First-principles data

compound & space group & theory & cell volume per atom [Å^3/atom] \\
\hline
Ti2Ag & I4/mmm, tetragonal & DFT (LDA) & 16.0 \\